Calculated properties

We ran HSE06 ΔSCF on r²SCAN geometries on the metal atom (of those within 4 Å) whose 1s level changes most at interstitial H (charge +1) in amorphous InGaZnO_x (In/Ga/Zn molar ratio 5/1/6) (remark: not checked against measurements; a learned potential made the glass; some sites aren't minima in HSE06; some sites include a lasting rearrangement of the glass) and found that its dispersion (1 s.d.) of zinc 2p core-level shifts among the 17 such sites occupied by zinc is 0.33 eV.
When the nearest metal to an H on metal at an O vacancy holding one H (charge -1; with two electrons trapped on metals) in amorphous InGaZnO4 (cooled at 3 K/ps) is calculated with r²SCAN ΔSCF (remark: not checked against measurements; a learned potential made the glass; some sites may ionize in a larger cell; some sites include a lasting rearrangement of the glass; most sites are probably less stable than at charge +1), the dispersion (1 s.d.) of zinc 2p core-level shifts among the 14 such sites occupied by zinc is 0.19 eV.
When the nearest metal to an H on metal at an O vacancy holding one H (charge +1) in amorphous In-Zn oxide (In:Zn = 1:2) is calculated with HSE06 ΔSCF on r²SCAN geometries (remark: not checked against measurements; a learned potential made the glass; some sites include a lasting rearrangement of the glass), the dispersion (1 s.d.) of zinc 2p core-level shifts among the 18 such sites occupied by zinc is 0.20 eV.